Computed values

* K₂Pt₂In (space group Immm, no. 71): r²SCAN net magnetization 0.00 μB per atom
* CaReN₃ (space group Cc, no. 9): r²SCAN net magnetization 0.00 μB per atom
* Pb3W2Tc2O13 (space group P1): r²SCAN+U net magnetization 0.00 μB per atom
* IrTeI (space group P3̄, no. 147): r²SCAN+D4 net magnetization 0.00 μB per atom